DFT results

## PbGeCSi (space group R3m)
PBE results
density of states within about 0.4 eV of the Fermi energy: 0.090 states/eV per atom

## PbCdS2 (space group P4/mmm)
r2SCAN results
density of states within about 0.4 eV of the Fermi energy: 0.106 states/eV per atom

## SiSn (space group Cm)
PBEsol results
density of states within about 0.4 eV of the Fermi energy: 0.144 states/eV per atom

## jacutingaite (Pt2HgSe3), neutral vacancy on the mercury sublattice (VHg), 36-atom cell
r2SCAN results
density of states within about 0.4 eV of the Fermi energy: 0.174 states/eV per atom

## PtTl2 (space group I4/mcm), neutral interstitial hydrogen (H_{i}), 24-atom cell
r2SCAN results
density of states within about 0.4 eV of the Fermi energy: 0.398 states/eV per atom

## Ta2Si (space group I4/mcm), neutral interstitial nitrogen (N_{i}), 24-atom cell
PBE results
density of states within about 0.4 eV of the Fermi energy: 0.557 states/eV per atom

## ilmenite (TiFeO3)
r2SCAN results
density of states within about 0.4 eV of the Fermi energy: 0.249 states/eV per atom
spin polarization near EF: -98.80 %
largest atomic spin magnetic moment: 3.713 μB
measured: ordered moment = 4 μB (for Fe, approximate, neutron diffraction)

## MgCu2-type DyAl2, mercury-for-aluminum substitution (HgAl), 25% Hg
PBE results
remark: doubtful
density of states within about 0.4 eV of the Fermi energy: 1.625 states/eV per atom
spin polarization near EF: -62.82 %

## Ti4C3N (space group Pm-3m), O substituting for N, 1 in 4
PBEsol results
density of states within about 0.4 eV of the Fermi energy: 0.263 states/eV per atom

## AuAg12In3 (space group Pmmm)
WC results
density of states within about 0.4 eV of the Fermi energy: 0.298 states/eV per atom

## NbW3TeS3Se4, isolated sheet
PBEsol results
density of states within about 0.4 eV of the Fermi energy: 0.507 states/eV per atom
E_mix (reference: NbW3S4Se4 and NbW3Te4Se4 sheets of the same type): 9.257 meV/atom

## Ga4AlBi5 (space group Cm), silicon-for-gallium substitution (SiGa) (site 1 of 2), 1 in 12
AM05 results
density of states within about 0.4 eV of the Fermi energy: 0.121 states/eV per atom